First-principles data

Zn2HgCd3Te6 (space group P1, triclinic) by DFT-HSE06 -> computed largest gap near EF 1.280 eV, computed HOMO-LUMO gap 1.280 eV